crystal	space group	system	theory	remark	result
Zr3TiTe8	R-3m	sheet, 3 layers	HSE06+D3(BJ)	doubtful	D(E) averaged from about 0.2 eV below to about 0.2 eV above EF 0.134 states/eV per atom
CaRuGa2	R-3m	(11-20) surface, 10.5 Å film	HSE06	-	D(E) averaged from about 0.2 eV below to about 0.2 eV above EF 0.363 states/eV per atom
Ca2W2N5	C2/m	(001) surface, 17.1 Å film	PBEsol	-	D(E) averaged from about 0.2 eV below to about 0.2 eV above EF 0.290 states/eV per atom
LaScC	Pmmn, orthorhombic	(010) face, 4.6 Å thick	HSE06	-	D(E) averaged from about 0.2 eV below to about 0.2 eV above EF 0.624 states/eV per atom
RuSn4	Ccce, orthorhombic	(110) face, 10.9 Å thick	HSE06	-	D(E) averaged from about 0.2 eV below to about 0.2 eV above EF 0.381 states/eV per atom
ScAuCuGa	F-43m, cubic	(110) face, 11.2 Å thick	PBEsol	-	D(E) averaged from about 0.2 eV below to about 0.2 eV above EF 0.476 states/eV per atom
YNi4Ga2Al	R-3m, rhombohedral	-	r2SCAN	-	D(E) averaged from about 0.2 eV below to about 0.2 eV above EF 0.426 states/eV per atom
PtAg	-	(10-11)-oriented film, thickness ≈ 9 Å, indexed as {20-21} in the underlying hexagonal cell, Au substituted for the outermost Ag	BEEF-vdW	-	D(E) averaged from about 0.2 eV below to about 0.2 eV above EF 0.844 states/eV per atom
FePd5	Cmmm, orthorhombic	(010) face, 17.2 Å thick	r2SCAN	-	D(E) averaged from about 0.2 eV below to about 0.2 eV above EF 0.741 states/eV per atom; spin polarization P close to the Fermi level -47.84 %; largest local magnetic moment (spin contribution) 3.517 Bohr magnetons
BaFeSi3	-	(100)-oriented film, slab thickness of about 8 Å, indexed in the ordered cell, Fe atoms nearest the surface replaced with Ni	r2SCAN	-	D(E) averaged from about 0.2 eV below to about 0.2 eV above EF 0.602 states/eV per atom
NiAgCu2In2	P3m1, trigonal	(11-20) face, 4.4 Å thick	PBEsol	doubtful	D(E) averaged from about 0.2 eV below to about 0.2 eV above EF 0.438 states/eV per atom
BaAg2GaSn	P4/nmm	-	HSE06	-	D(E) averaged from about 0.2 eV below to about 0.2 eV above EF 0.415 states/eV per atom
TiTa	P4/nmm, tetragonal	-	HSE06	-	D(E) averaged from about 0.2 eV below to about 0.2 eV above EF 1.419 states/eV per atom; Fermi velocity averaged over the Fermi surface 4.010 10⁵ m/s
Ti2WAl	Fm-3m, cubic	(110) face, 8.9 Å thick	HSE06	-	D(E) averaged from about 0.2 eV below to about 0.2 eV above EF 0.674 states/eV per atom
LiMoOsAl	F-43m, cubic	(110) face, 8.5 Å thick	r2SCAN+SOC	-	D(E) averaged from about 0.2 eV below to about 0.2 eV above EF 0.627 states/eV per atom
YRh2Ga2	-	(100)-oriented film, slab thickness of about 8 Å, indexed in the ordered cell, Ga atoms nearest the surface replaced with Al	r2SCAN	-	D(E) averaged from about 0.2 eV below to about 0.2 eV above EF 0.472 states/eV per atom
Sc5NiAg4	-	(110)-oriented film, slab thickness of about 9 Å, indexed in the ordered cell, Ag atoms nearest the surface replaced with Cu	BEEF-vdW	-	D(E) averaged from about 0.2 eV below to about 0.2 eV above EF 1.013 states/eV per atom
Mg2Hf2Ti	I4/mmm	(110) surface, 4.2 Å film	HSE06	-	D(E) averaged from about 0.2 eV below to about 0.2 eV above EF 0.864 states/eV per atom
Hf2NbGa	-	(110) film, about 7 Å thick, with In for the outermost Ga	PBEsol	-	D(E) averaged from about 0.2 eV below to about 0.2 eV above EF 0.985 states/eV per atom
Hf6CuZn5	Immm, orthorhombic	(001) face, 6.9 Å thick	PBEsol	-	D(E) averaged from about 0.2 eV below to about 0.2 eV above EF 1.101 states/eV per atom
Hf2NiAsP	P6_3/mmc, hexagonal	-	HISS	-	D(E) averaged from about 0.2 eV below to about 0.2 eV above EF 0.158 states/eV per atom
HfNbSnS6	P312, trigonal	2D sheet, thickness of 2 layers	WC	-	D(E) averaged from about 0.2 eV below to about 0.2 eV above EF 0.239 states/eV per atom
MoCoP	Pnma, orthorhombic	(100) face, 8.6 Å thick	r2SCAN	-	D(E) averaged from about 0.2 eV below to about 0.2 eV above EF 0.818 states/eV per atom
In5AlAs3Sb3	Amm2	(110) surface, 8.2 Å film	LDA	-	D(E) averaged from about 0.2 eV below to about 0.2 eV above EF 0.320 states/eV per atom